compound, symmetry, theory, remark, result
PdSi (palladium monosilicide), Pnma, PBEsol + non-self-consistent spin-orbit coupling on rescaled r2SCAN geometries, not checked against measurements, bulk ballistic G/A along [010] (T = 300 K) 0.492 ×10¹⁵ S/m²
OsSi (osmium monosilicide), Pm-3m, DFT-r2SCAN, not checked against measurements, bulk ballistic G/A along [010] (T = 300 K) 0.434 ×10¹⁵ S/m²
Re (rhenium), P63/mmc, DFT-r2SCAN, not checked against measurements, bulk ballistic G/A along [1-210] (T = 300 K) 1.11 ×10¹⁵ S/m²
TaN (tantalum nitride), Fm-3m, DFT-r2SCAN, not checked against measurements, bulk ballistic G/A along [10-1] (T = 300 K) 1.65 ×10¹⁵ S/m²
Nb3Al (triniobium aluminide), Pm-3n, DFT-r2SCAN, not checked against measurements, bulk ballistic G/A along [1-21] (T = 300 K) 1.01 ×10¹⁵ S/m²